First-principles data

Cu substituting for Al at the Σ3 (112)[11̄0] symmetric tilt grain boundary in NiAl with the CsCl structure, area per solute atom of 0.80 nm² | r²SCAN (remark: not checked against measurements) | E_seg,min (from a substitutional site in bulk NiAl, negative if bound) -0.35 eV